Computed values

We ran PET-MAD-S 1.6 (machine-learned potential) on orthorhombic InPd4Sb3 (space group Imm2) and found that its V/N is 20.5 Å^3/atom.